optB86b-vdW on r²SCAN geometries predicts that vanadium diffusion via vacancies in Ti2AlN (P63/mmc) (substitutional on the Al site, paired with V_Al) (remark: not checked against measurements; an upper bound; activation energies built on it missed their lab check) has a migration barrier (within the (001) plane) of 0.88 eV and a top of the highest hop in which the guest moves (above the lowest guest-vacancy pair) of 0.78 eV. r²SCAN-D4/SMD//B3LYP-D4 predicts that the aqueous cleavage of the Si-O bond of Si(OH)3-OSi(OH)3 (a cluster model of SiO2) by HF (1 further explicit water, etchant at 1 mol/L, associative path) (remark: this method missed its lab check; the change with temperature is unreliable) has a log10 of the Eyring rate per bond in s⁻¹ (80 °C, 1 mol/L of etchant) of 2.9. r²SCAN on HSE06 geometries gives Ru replacing Al in corundum (aluminium oxide) (charge +1, spin 1, about C1 symmetry, nucleus: Al with 6 O at 1.83 to 2.02 Å, 2.85 Å from the atom with the most spin) (remark: the isotropic part lacks core polarization) an isotropic ²⁷Al hyperfine coupling a of 7.67 MHz and an axial ²⁷Al hyperfine coupling b (A∥ = a + 2b) of 0.96 MHz. PBEsol on HSE06 geometries gives a complex of Cu at an interstitial site and Zr replacing Hf in m-hafnium dioxide (charge 0, spin 1/2, about C1 symmetry, nucleus: Hf with 7 O at 2.04 to 2.28 Å, 3.45 Å from the atom with the most spin) (remark: this charge is never the stable one) a net spin on the atom (in its Voronoi cell) of 0.023 electrons. r²SCAN+rVV10 predicts that the reaction Si2Cl6 → SiCl3* + SiCl3* (dissociative adsorption; SiCl3 = trichlorosilyl) on non-crystalline InGaZnO4 with an adsorbate-free surface (lateral cell size 1.16 nm²) (remark: not checked against measurements; one patch of a glass that a learned potential made) has an adsorption energy before reaction (negative if bound) of -2.00 eV, a reaction energy (from the separated reactants to the product) of -2.85 eV and a reaction energy (from the separated reactants to the product, at the best site found) of -3.33 eV. ωB97M-V//r²SCAN+rVV10 predicts that the ligand transfer O* + COCl2 → O-COCl* + Cl*, which hands Cl to a top Mg atom (originally bonded to 5 O) on pristine MgO(100) surface (A = 1.41 nm² per surface cell) (remark: not checked against measurements) has an adsorption energy before reaction (negative if bound) of -0.51 eV and a reaction energy (from the separated reactants to the product) of -1.57 eV. r²SCAN+rVV10 predicts that tetragonal (P42/nmc) ZrO2 co-doped with 6.25 at.% Zn and 6.25 at.% W (cation basis) (zero external stress, random alloy modelled by one Zr28Zn2W2O64 SQS) has an effective coordination number of Zn of 4.2, a mean bond length of Zn of 2.017 Å, an effective coordination number of Zr of 6.3, a mean bond length of Zr of 2.137 Å, an effective coordination number of W of 5.4 and a mean bond length of W of 1.912 Å. DFT (r2SCAN) gives a complex of interstitial N and S replacing N in AlN (aluminium nitride) (most favourable atomic arrangement for each defect charge) (remark: not checked against measurements) a lowest principal value of the elastic dipole (positive if it expands the crystal) (charge 0) of 21.4 eV, a middle principal value of the elastic dipole (positive if it expands the crystal) (charge 0) of 21.9 eV and a highest principal value of the elastic dipole (positive if it expands the crystal) (charge 0) of 31.9 eV. harmonic transition-state theory on RPBE//rev-vdW-DF2 predicts that the surface reaction HCl(a) → Cl(a) + H(a) over Al-terminated RuAl(100) precovered by Cl at 5.6 per nm² (lateral cell area: 1.07 nm²) (remark: the search may have missed a lower arrangement of the layer) has a log10 of the backward rate constant in s⁻¹ (300 °C, per site at unit coverages) of 1.4. r²SCAN+rVV10//rev-vdW-DF2 predicts that cyclo[C(CH3)CH2CH2CH2CH] adsorbed on Ir(100) (remark: the same calculation in rev-vdW-DF2 missed its lab check on binding energies) has a harmonic free energy of adsorption at 10 Pa (200 °C) of -0.80 eV, a harmonic free energy of adsorption at 10 Pa (300 °C) of -0.51 eV and a harmonic free energy of adsorption at 10 Pa (400 °C) of -0.22 eV. hybrid DFT (HSE06) predicts that a complex of Ti replacing Hf and Al replacing Hf in HfZrO4 (hafnium zirconate) (Pc) (polar orthorhombic phase, alternating Hf/Zr (001) layers, charge state -2, S = 1/2, approximately C1 symmetry) has a net spin on all the Al atoms of 0.00 electrons, a net spin on all the Hf atoms of 0.01 electrons, a net spin on all the O atoms of 0.08 electrons, a net spin on all the Ti atoms of 0.90 electrons and a net spin on all the Zr atoms of 0.01 electrons. ωB97M-V//ωB97X-D3(BJ) gives the precursor complex in the gas-phase ligand metathesis of TiHF3 with BH3 giving TiH2F2 and BH2F (multiplicity = 1) (remark: not checked against measurements) an enthalpy at 298 K relative to the separated reactants of -159.7 kJ/mol. r²SCAN + one-dimensional multiphonon theory with HSE06 coupling gives a vacant Si site in zircon-type ZrSiO4 (total magnetic moment 1 μB for q = -1 and 0 μB for q = -2, metastable configuration at q = -2) (remark: one charge is never the lowest (negative U); one vibration describes it poorly; other routes probably dominate; such values missed their lab check badly, and real capture can be far faster) a direct multiphonon capture cross-section at 300 K (hole capture at charge -2) of 2.1e-17 cm². DFT (r2SCAN) gives ZrO2 (zirconium oxide) (P42/nmc) (tetragonal polymorph, stretched along [110] under uniaxial stress) (remark: past the first instability in r2SCAN) a transverse strain (perpendicular to the load and to [001], at 35% tensile strain) of -8.4 %, a transverse strain (perpendicular to the load and to [001], at 37.5% tensile strain) of -8.8 %, a transverse strain (perpendicular to the load and to [001], at 40% tensile strain) of -9.2 %, a transverse strain (perpendicular to the load and to [001], at 42.5% tensile strain) of -9.5 %, a transverse strain (perpendicular to the load and to [001], at 45% tensile strain) of -9.8 % and a transverse strain (perpendicular to the load and to [001], at 47.5% tensile strain) of -10.1 %. r²SCAN-D4//ωB97X-D3(BJ) gives an intermediate of the gas-phase ligand exchange RuOF4 + AlI3 → RuOF3I + AlFI2 (singlet, with both the old and the new bonds) (remark: not checked against measurements) an enthalpy at 298 K relative to the separated reactants of -142.3 kJ/mol. RPBE//rev-vdW-DF2 predicts that the reaction HCOOH* → COOH* + H* on Rh(211) precovered with 2.8 CH2CHCH2 per nm² (1.07 nm² cell) (remark: the layer rearranges into a higher form than its reference, and a lower one may exist) has a reverse activation barrier from the separately adsorbed products of 0.95 eV and an energy of the transition state less that on the clean surface, both relative to the gas of 0.92 eV. HSE06-D3(BJ)//r²SCAN+rVV10 with a ωB97M-V cluster correction predicts that the reaction O-Si(OEt)3* + NH2 → O-Si(OEt)2(OCHMe)* + NH3 (hydrogen abstraction by a radical; following O-H* + Si(OEt)4 → O-Si(OEt)3* + EtOH; the grafted Si is bonded to one O of the surface) on α-cristobalite SiO2(101) surface with 4.9 single silanol groups/nm² (lateral cell size 1.63 nm²) (remark: not checked against measurements; depends by tenths of an eV on whether the radical is hydrogen-bonded; depends on whether the radical takes a hydrogen bond) has an activation barrier (from the adsorbed state) of 0.43 eV, a transition-state energy (relative to the separated reactants) of 0.29 eV, a reverse barrier (from the adsorbed products) of 0.99 eV and an overall barrier (largest rise from any state to a later one, desorption included) of 0.43 eV. r²SCAN with HSE06 band edges gives Au replacing Mg in MgZn7Se8 (F-43m) (alloy with ordered site occupancies) (remark: this method missed its lab check) a highest stable charge of 1 e and a lowest stable charge of -1 e. r²SCAN+rVV10 gives the reaction SiH3Cl(g) → SiH2Cl* + H* (dissociative adsorption) at the two atoms of the upper terrace's last dimer (bare Si and bare Si) on otherwise H-covered Si(001)-2×1 with rebonded SB steps (4.73 nm² cell) (remark: not checked against measurements) an adsorption energy before reaction (negative if bound) of -0.30 eV and a reaction energy (from the separated reactants to the product) of -2.28 eV. PBEsol on HSE06 geometries predicts that N on B's site next to interstitial H in h-BN (P63/mmc) (at the measured lattice, charge -2, spin 1/2, about C1 symmetry, nucleus: N with 3 B at 1.43 to 1.47 Å, 3.06 Å from the atom with the most spin) (remark: the sign means little, as η is near 1) has a quadrupole coupling eQVzz/h of ¹⁴N of 0.11 MHz. DFT (r2SCAN) gives an O atom (bonded to 1 In and 3 Ga at 1.86 to 2.31 Å) in amorphous phase of In-Ga-Zn-O with 2:3:1 cation stoichiometry (no defects, quench #8) (remark: such values missed their lab check; a learned potential made the glass) a quadrupole coupling C_Q of ¹⁷O of 3.32 MHz and a field-gradient asymmetry η of 0.36. RPBE-D3//r²SCAN+rVV10 predicts that SiH2I2 adsorbate on a substrate-free WS2 monolayer (molecularly adsorbed at 0.72 per nm²) (remark: not checked against measurements) has an adsorption energy (negative if bound) of -0.53 eV. LAK on r²SCAN geometries predicts that heavily doped CdTe (F-43m) with 6.25% substitution of Te by Sb ([Sb] = 9.0×10²⁰ cm⁻³) (neutral dopants in a periodic supercell, lattice constants fixed at the undoped r2SCAN+rVV10 values, without SOC) (remark: not checked against measurements) has a shift of the valence band edge on doping (aligned at the host's cores) of 0.238 eV, a spectral weight kept by the valence band edge of 82 %, a share of the valence band edge on Sb of 19 %, a shift of the conduction band edge on doping (aligned at the host's cores) of 0.108 eV, a spectral weight kept by the conduction band edge of 99 % and a share of the conduction band edge on Sb of 3.2 %. DD-PBE0 on HSE06 geometries predicts that a complex of a vacant Ga site and N replacing P in GaP (gallium monophosphide) (charge -1, spin 1, about C3v symmetry, nucleus: Ga with 4 P at 2.36 to 2.37 Å, 4.6 Å from the atom with the most spin, mean of 6 alike) (remark: the isotropic part lacks core polarization) has an isotropic ⁶⁹Ga hyperfine coupling a of -4.23 MHz and an axial ⁶⁹Ga hyperfine coupling b (A∥ = a + 2b) of -0.12 MHz. LAK on r²SCAN geometries predicts that a Zn atom (bonded to 3 O; to 5 O without the defect; 1.95 Å from the defect) at an O vacancy holding one H (charge -1; as H on metal; the missing O was bonded to 1 In, 1 Ga and 2 Zn; nearest metals Ga at 1.7 Å, Zn at 1.9 Å, Zn at 1.9 Å, In at 2.6 Å and Ga at 3.2 Å) in amorphous phase of In-Ga-Zn-O with 4:2:3 cation stoichiometry (remark: such values missed their lab check; a learned potential made the glass; metals trap two of the electrons, and in HSE06 such forms are almost never as stable as charge +1) has a quadrupole coupling C_Q of ⁶⁷Zn of 17.3 MHz. DFT (r2SCAN) gives an O vacancy holding one H (charge 0; with one electron trapped on metals) in amorphous In-Zn oxide (In:Zn = 2:1) (remark: not checked against measurements; a learned potential made the glass; such forms are almost never the stable ones; most sites may ionize in a larger cell; some sites aren't minima in HSE06; some sites ionize in HSE06; some sites have a separate and much higher structure than the next lower charge's) a standard deviation of the whole ESR pattern from In, Ga and H hyperfine splittings (mean over 11 sites) of 299.2 mT, a standard deviation of the whole ESR pattern from In, Ga and H hyperfine splittings (lowest of 11 sites) of 162.2 mT, a standard deviation of the whole ESR pattern from In, Ga and H hyperfine splittings (highest of 11 sites) of 497.5 mT and a scatter (1σ) of the standard deviation of the whole ESR pattern from In, Ga and H hyperfine splittings (over 11 sites) of 112.1 mT. DFT-PBEsol gives HfO2 in the tetragonal P42/nmc structure with Al replacing 12.5% of the cations, charge-balanced by vacancies on 3.12% of the O sites (Hf28Al4O62 SQS supercell, one configuration, matched to the polar phase's (111) plane at 0% biaxial strain, own lowest-energy orientation) (remark: the same calculation in r2SCAN+rVV10 missed its lab check; a more distorted form of the stress-free polar phase is lower; the tetragonal cell is distorted, and is tetragonal only on average) an energy relative to the polar Pca21 film of -49.0 meV per formula unit. r²SCAN on r²SCAN+rVV10 geometries gives the reaction Si-N + HBr → Si-Br + H-N of one molecule with one Si-N bond in Hf2Si2O5N2 glass (lowest located in a site search for this bond type) (remark: barely checked against measurements; a learned potential made the glass; probably about 0.2 eV too low, to judge by coupled cluster on molecules; the search is unsure in glasses with a metal; the molecule may have easier ways to react; the attacked bond doesn't fully break; a higher saddle may lie on the way) a transition-state energy (relative to the free gas and the empty glass) of 2.22 eV. r²SCAN+rVV10 gives fluorinated anatase TiO2(101), with 5.2 terminal F and 5.2 bridging F per nm², after replacing 3.4 O per nm² by 2 F each (1.16 nm² cell) (remark: a rebuilt layer, which a real surface needn't reach) a mean Bader charge before the modification (surface Ti bonded to 1 F of the added atoms) of 2.40 e, a mean Bader charge after the modification (surface Ti bonded to 1 F of the added atoms) of 2.38 e, a mean length of the intact back bonds to F, O before the modification (surface Ti bonded to 1 F of the added atoms) of 1.957 Å and a mean length of the intact back bonds to F, O after the modification (surface Ti bonded to 1 F of the added atoms) of 1.914 Å. binary-encounter-Bethe (BEB) theory on G0W0 levels//ωB97X-D3(BJ) gives gaseous Al(OiPr) (name: isopropoxoaluminium) (remark: not checked against measurements) an electron energy at the peak of the ionization cross section of 69 eV. DFT (r2SCAN) predicts that Ce-substituted Pbca Hf0.5Zr0.5O2 (antipolar orthorhombic), Ce/(all cations) = 12.5% (Hf14Zr14Ce4O64 SQS supercell, one configuration, matched to the polar phase's (001) plane at +2% biaxial strain, own lowest-energy orientation) (remark: not checked against measurements) has an energy relative to the polar Pca21 film of -5.4 meV per formula unit. PBE0-D3(BJ)//ωB97X-D3(BJ) gives gaseous TeMe(NEt2) (name: (diethylamido)(methyl)tellurium) (remark: not checked against measurements; an electronic state is unsure) an anion vertical detachment energy (the anion is in loosely held pieces) of 2.06 eV.